DFT results

Calculations on Mo(CO)6 adsorbed on a full inhibitor layer of 1-hexyne (bound by BuCCH → C6H9* + ½ H2; 5.6 per nm²) on pristine TiN(100) (cell footprint 1.78 nm²) with r²SCAN+rVV10 (remark: its electronic state is in doubt) yield a closest approach of the molecule's O to any inhibitor H atom of 2.73 Å, a z(Mo, precursor) − z(top heavy atom, undisturbed layer) of 3.6 Å and a net Bader charge of the adsorbed molecule of -0.02 e. Calculations on the reaction N-H* + RuCp2 → N-Ru(C5H5)* + CpH (RuCp2 = bis(cyclopentadienyl)ruthenium) on Si(100)-(2×1) surface with one NH<sub>2</sub> and one H per dimer and all NH<sub>2</sub> groups aligned on one side of the row (1.18 nm² surface unit cell, gas-phase pressure of 10 Pa) with transition-state theory on HSE06-D3(BJ)//r²SCAN+rVV10 (remark: r2SCAN+rVV10 missed its lab check on sticking probabilities; a higher saddle may lie on the way; with estimated vibrations) yield an Arrhenius activation energy at 250 °C, relative to the adsorbed state of 2.38 eV, a log10(k/s⁻¹) from the adsorbed state at 250 °C of -9.3, a log10(k<sub>rev</sub>/s⁻¹) at 250 °C of 8.8 and a base-10 logarithm of the reactive sticking coefficient, 250 °C of -20.0. Calculations on W(CO)6 adsorbed on a full inhibitor layer of aniline (bound by aniline → C6H6N* + ½ H2; 2.7 per nm²), less one molecule per cell, on bare (110) face of tungsten (1.48 nm² surface unit cell, gas-phase pressure of 10 Pa) with transition-state theory on rev-vdW-DF2//r²SCAN+rVV10 (remark: not checked against measurements; with estimated vibrations) yield a log10(θ) at adsorption-desorption equilibrium for the intact molecule, 250 °C, reactions ignored of -11.2. Calculations on the reaction Ru(cymene)* + H2 → RuH(cymene)* + H* (with that H on an atom that held the fragment) on amorphous MoO3 with 4.1 OH per nm² (a model of molybdenum's native oxide), carrying the product of Ru(cymene)(chd) → Ru(cymene)* + chd (1.46 nm² cell) with rev-vdW-DF2//r²SCAN+rVV10 (remark: not checked against measurements; a lower path may exist; from a constrained structure, not a true saddle; one patch of a glass that a learned potential made; the precursor's own reaction is doubtful) yield a ΔE‡ relative to the separated reactants of 0.02 eV. With transition-state theory on r²SCAN+rVV10, we obtain for the reaction O-H* + MoCl5 → O-MoCl4* + HCl at a full inhibitor layer of bis(dimethylamino)dimethylsilane (bound by SiMe2(NMe2)2 + H* → SiC4H12N* + C2H7N; 1.7 per nm²), less one molecule per cell, on amorphous HfO<sub>2</sub> with 6.7×10¹⁴ OH/cm² (1.19 nm² surface unit cell, gas-phase pressure of 10 Pa) (remark: not checked against measurements; an unconfirmed saddle; its electronic state is in doubt; one patch of a glass that a learned potential made; with estimated vibrations) a log10 of the net rate per site in s⁻¹ at 250 °C, ignoring competing reactions of 4.1, a log10 of the net rate per site in s⁻¹ at 400 °C, ignoring competing reactions of 4.1 and a log10 of the net rate per site in s⁻¹ at 550 °C, ignoring competing reactions of 4.0. With transition-state theory on r²SCAN+rVV10, we obtain for the reaction Hf(NMe2)4 → Hf(NMe2)3* + NMe2* (Hf(NMe2)4 = tetrakis(dimethylamido)hafnium) at a full inhibitor layer of butanethiol (bound by BuSH → C4H9S* + ½ H2; 5.9 per nm²) on bare (100) face of copper (1.01 nm² surface unit cell, gas-phase pressure of 10 Pa) (remark: not checked against measurements; a surface atom is drawn up, over an unknown barrier; from a constrained structure, not a true saddle; its electronic state is in doubt; the final products' energy is unknown; with estimated vibrations) a log10 of the net rate per site in s⁻¹ at 150 °C, ignoring competing reactions of -48.1, a log10 of the net rate per site in s⁻¹ at 250 °C, ignoring competing reactions of -40.0 and a log10 of the net rate per site in s⁻¹ at 350 °C, ignoring competing reactions of -34.4. Calculations on the reaction Ru(EtCp)2 → Ru(EtCp)* + EtCp* (Ru(EtCp)2 = bis(ethylcyclopentadienyl)ruthenium) on pristine NiAl(110) (cell footprint 0.92 nm²) with optB88-vdW//r²SCAN+rVV10 (remark: r2SCAN+rVV10 missed its lab check on barriers; a lower path may exist; crowded by its periodic images) yield an activation energy from the adsorbed state of 1.91 eV and a ΔE‡ relative to the separated reactants of 0.82 eV. Calculations on the reaction [C9H17N2]* + Ru(tmm)(CO)3 → [C9H17N2]Ru(tmm)(CO)2* + CO (Ru(tmm)(CO)3 = tricarbonyl(trimethylenemethane)ruthenium) at a full inhibitor layer of 1,3-diisopropylimidazol-2-ylidene (bound by IiPr + H* → C9H17N2*; 0.7 per nm²) on methylated amorphous SiO2 (a model of SiOCH), with 2.8 Si-CH3 and 1.4 OH per nm² (1.45 nm² cell, gas at 10 Pa) with transition-state theory on r²SCAN+rVV10 (remark: not checked against measurements; a higher saddle may lie on the way; a product has no bond to the surface, and might desorb; an upper limit; assumes that the by-product leaves freely; from a constrained structure, not a true saddle; one patch of a glass that a learned potential made; the final products' energy is unknown; the slab may have a lower form; with estimated vibrations) yield a log10 of the net rate per site in s⁻¹ at 150 °C, ignoring competing reactions of -24.9, a log10 of the net rate per site in s⁻¹ at 250 °C, ignoring competing reactions of -20.3 and a log10 of the net rate per site in s⁻¹ at 350 °C, ignoring competing reactions of -17.1. With transition-state theory on optB88-vdW//r²SCAN+rVV10, we obtain for the reaction [C6H5N]H* + Ru(EtCp)2 → [C6H5N]Ru(EtCp)* + EtCpH (Ru(EtCp)2 = bis(ethylcyclopentadienyl)ruthenium) at a full inhibitor layer of aniline (bound by aniline → C6H6N* + ½ H2; 3.9 per nm²) on (110) face of molybdenum with a half monolayer of atomic oxygen adsorbed in threefold hollow positions (2×1 periodicity) (1.82 nm² surface unit cell, gas-phase pressure of 10 Pa) (remark: not checked against measurements; from a constrained structure, not a true saddle; the final products' energy is unknown; with estimated vibrations) a log10 of the net rate per site in s⁻¹ at 150 °C, ignoring competing reactions of -59.4, a log10 of the net rate per site in s⁻¹ at 250 °C, ignoring competing reactions of -48.2 and a log10 of the net rate per site in s⁻¹ at 350 °C, ignoring competing reactions of -40.6. Calculations on the reaction Hf(NMe2)4 → C8H23HfN4* + H* (by C-H scission; Hf(NMe2)4 = tetrakis(dimethylamido)hafnium) on bare Ir(111) (1.02 nm² cell) with RPBE//r²SCAN+rVV10 (remark: not checked against measurements) yield an energy change from isolated reactants to adsorbed products, surface annealed of 0.15 eV. Calculations on tricarbonyl(trimethylenemethane)ruthenium adsorbed on Si<sub>0.5</sub>Ge<sub>0.5</sub>(100) with OH on the Si end and H on the Ge end of each dimer, placed on alternate sides of the row (cell footprint 1.22 nm²) with optB88-vdW//r²SCAN+rVV10 (remark: not checked against measurements; one random arrangement of the alloy) yield a molecular adsorption energy (negative if bound) of -0.73 eV. Calculations on H2 adsorbed on amorphous Al<sub>2</sub>O<sub>3</sub> (7.2 OH per nm²) after chemisorption of CoCp2 as O-Co(C<sub>5</sub>H<sub>5</sub>)* at O-H* sites with release of CpH (cell footprint 1.11 nm²) with rev-vdW-DF2//r²SCAN+rVV10 (remark: not checked against measurements; includes a rearrangement of the surface; its electronic state is in doubt; one patch of a glass that a learned potential made; the precursor's own reaction is doubtful; the slab has a lower form) yield a molecular adsorption energy (negative if bound) of -0.14 eV. Calculations on the reaction C11H19O2* + H2O → Hthd + OH* at a full inhibitor layer of 2,2,6,6-tetramethyl-3,5-heptanedione (enol) (bound by Hthd + NH2* → C11H19O2* + NH3; 1.7 per nm²) on amorphous Si3N4 with 4.3 NH2 and 4.3 NH per nm² (1.16 nm² cell, gas at 10 Pa) with transition-state theory on r²SCAN+rVV10 (remark: this method missed its lab check on layers' densities and losses; crowded by its periodic images; its edge-sharing tetrahedra may be unusually reactive; one patch of a glass that a learned potential made; the slab has a lower form) yield an Arrhenius activation energy at 250 °C, relative to the adsorbed state of 0.80 eV, a log10(ν / s⁻¹) of the reaction out of the adsorbed state at 250 °C of 10.8 and a log10(k/s⁻¹) from the adsorbed state at 250 °C of 3.1. Calculations on the reaction O-H* + RuCp2 → O-Ru(C5H5)* + CpH (RuCp2 = bis(cyclopentadienyl)ruthenium) on amorphous Si<sub>2</sub>N<sub>2</sub>O slab bearing NH<sub>2</sub> (1.7 nm⁻²), OH (3.4 nm⁻²) and NH (3.4 nm⁻²) (cell footprint 1.18 nm²) with ωB97M-V//r²SCAN+rVV10 (remark: r2SCAN+rVV10 missed its lab check on barriers; its edge-sharing tetrahedra may be unusually reactive; one patch of a glass that a learned potential made; the slab has a lower form) yield an activation energy from the adsorbed state of 2.68 eV and a ΔE‡ relative to the separated reactants of 1.81 eV. With optB88-vdW//r²SCAN+rVV10, we obtain for the reaction [C5H14NSi]* + HfCp2Me2 → Me* + [C5H14NSi]Hf(C5H5)2Me* (HfCp2Me2 = bis(cyclopentadienyl)dimethylhafnium) at a full inhibitor layer of (dimethylamino)trimethylsilane (bound by SiMe3(NMe2) → SiC5H14N* + ½ H2; 1.9 per nm²), less one molecule per cell, on bare (0001) face of ruthenium (cell footprint 1.57 nm²) (remark: not checked against measurements; from a constrained structure, not a true saddle) a ΔE‡ relative to the separated reactants of 1.11 eV and an activation energy from the adsorbed state of 2.13 eV. With HSE06-D3(BJ)//r²SCAN+rVV10, we obtain for the reaction Si-H* + MoF6 → Si-MoF5* + HF on 4H-SiC(0001) surface with each outermost Si atom capped by a single H (cell footprint 0.98 nm²) (remark: r2SCAN+rVV10 missed its lab check on barriers; an electron probably moves on adsorption; its electronic state is in doubt; on the hexagonally stacked one of this polytype's two terraces) an activation energy from the adsorbed state of 2.20 eV. Calculations on H2 adsorbed on amorphous WO3 with 4.1 OH per nm² (a model of tungsten's native oxide), carrying the product of O-H* + Ru(EtCp)(NC4H4) → O-Ru(EtCp)* + pyrrole (1.46 nm² surface unit cell, gas-phase pressure of 10 Pa) with transition-state theory on optB88-vdW//r²SCAN+rVV10 (remark: not checked against measurements; includes a rearrangement of the surface; one patch of a glass that a learned potential made; the reference surface relaxed to a lower form) yield a log10(θ) at adsorption-desorption equilibrium for the intact molecule, 250 °C, reactions ignored of -7.2. Calculations on the reaction HfCp2Cl2 → Hf(C5H5)2Cl* + Cl* (HfCp2Cl2 = dichlorobis(cyclopentadienyl)hafnium) on disordered RuO<sub>2</sub> layer on Ru(0001), with 3.8 OH per nm² (a model of ruthenium's native oxide) (1.57 nm² surface unit cell, gas-phase pressure of 10 Pa) with transition-state theory on optB88-vdW//r²SCAN+rVV10 (remark: r2SCAN+rVV10 missed its lab check on sticking probabilities; includes a rearrangement of the surface; its electronic state is in doubt; no saddle was found; one patch of a glass that a learned potential made; the product can fall back, so it assumes a further step that takes 1 s) yield a log10 of the net rate per site in s⁻¹ at 150 °C, ignoring competing reactions of 3.0, a log10 of the net rate per site in s⁻¹ at 250 °C, ignoring competing reactions of -0.3, a log10 of the net rate per site in s⁻¹ at 350 °C, ignoring competing reactions of -2.6 and a log10 of the net rate per site in s⁻¹ at 450 °C, ignoring competing reactions of -4.3. With optB88-vdW//r²SCAN+rVV10, we obtain for the reaction Ru(tmm)(CO)3 → Ru(tmm)(CO)2* + CO* (Ru(tmm)(CO)3 = tricarbonyl(trimethylenemethane)ruthenium) at a full inhibitor layer of (dimethylamino)trimethylsilane (bound by SiMe3(NMe2) → SiC5H14N* + H*; 2.7 per nm²) on bare CoSi2(111), ending in a Si-Co-Si trilayer (1.10 nm² cell) (remark: not checked against measurements; a spectator ligand has slipped on or left its metal) a reaction energy to the adsorbed products, relative to the separated reactants of 1.79 eV. Calculations on HfCl4 adsorbed on a full inhibitor layer of butylphosphonic acid (bound by BuPO3H2 → PC4H10O3* + ½ H2; 4.8 per nm²), less one molecule per cell, on bare (111) face of platinum (cell footprint 1.67 nm²) with r²SCAN+rVV10 (remark: not checked against measurements; includes a rearrangement of the surface; the reference layer relaxed to a lower form) yield a molecular adsorption energy (negative if bound) of -2.55 eV. With rev-vdW-DF2//r²SCAN+rVV10, we obtain for the reaction Ru(acac)2(CO)2 → RuC12H14O6* (in which its C bonds to the surface's O; Ru(acac)2(CO)2 = bis(acetylacetonato)dicarbonylruthenium) on amorphous TiO<sub>2</sub> with 4.1×10¹⁴ OH/cm² (cell footprint 1.46 nm²) (remark: not checked against measurements; one patch of a glass that a learned potential made) a reaction energy to the adsorbed products, relative to the separated reactants of -0.27 eV. With transition-state theory on rev-vdW-DF2//r²SCAN+rVV10, we obtain for the reaction Mo(PhEt)2 → C16H19Mo* + H* (by C-H scission, with the H going to the surface's N; Mo(PhEt)2 = bis(ethylbenzene)molybdenum) on bare c-TaN(100) (distorted) (1.54 nm² surface unit cell, gas-phase pressure of 10 Pa) (remark: this method missed its lab check on sticking probabilities; a higher saddle may lie on the way; a structure isn't fully relaxed; its electronic state is in doubt; the adsorbed molecule has a nearly broken bond; the ideal slab's distortion is peculiar to this cell; with estimated vibrations) a log10(k/s⁻¹) from the adsorbed state at 250 °C of 8.2. With transition-state theory on rev-vdW-DF2//r²SCAN+rVV10, we obtain for the reaction MoO2Cl2 → MoO2Cl* + Cl* on bare Pnma-NiSi(010) (b < a, c) (1.13 nm² surface unit cell, gas-phase pressure of 10 Pa) (remark: this method missed its lab check on sticking probabilities; a higher saddle may lie on the way; its electronic state is in doubt; the path was followed in a higher electronic state; the saddle may be that of another motion; the slab has a lower form) a log10(k<sub>rev</sub>/s⁻¹) at 250 °C of -1.1.